DFT results

Compound; System; Functional; Remark; Quadrupole coupling C_Q of ⁶⁷Zn [MHz]
low-density a-InGaZnO₄ model with ρ = 5.53 g·cm⁻³; "Zn atom (bonded to 3 O and 1 H; to 4 O without the defect; 1.74 Å from the defect) at interstitial H (charge -1; as H on metal; nearest metals Zn at 1.6 Å, Zn at 1.7 Å, In at 2.3 Å, Ga at 3.3 Å and Zn at 3.5 Å)"; LAK on r2SCAN geometries; "such values missed their lab check; a learned potential made the glass; usually not the lowest form at this charge"; 38.5